Calculations on Mg substituting for Al at the Σ5 (310)[001] symmetric tilt grain boundary in CsCl-type NiAl (most stable site, one solute atom per 0.78 nm²) with DFT (r2SCAN) yield a shortest Mg-Ni distance from the solute of 2.67 Å, a shortest Mg-Al distance from the solute of 2.88 Å and a V_Vor(Mg solute) of 14.7 Å3.